Crystal	Symmetry	Method	Result
rhombohedral Sr3Sc4O9	No. 146	r2SCAN meta-GGA	15 component of the elastic stiffness tensor in Voigt notation -0.2 GPa
monoclinic Ag3SiF7	No. 8	r2SCAN meta-GGA	46 component of the elastic stiffness tensor in Voigt notation -9.8 GPa